Simulation summary

| formula | symmetry | case | functional | CBM depth below vacuum [eV] |
|---|---|---|---|---|
| Ge4SeS3 | Pm | (103) slab, Ge termination above half a plane of S, GeSe (out of GeSeS) and Ge, from the bulk band edges | r2SCAN+rVV10 | 3.97 |